DFT results

HfSiO4 [I41/amd], P on Si's site next to Ti on Hf's site, charge -3, C1 symmetry / RPBE at r2SCAN's lattice / mean separation of the defect's phosphorus atom from 3 neighbouring oxygen atoms 1.594 angstrom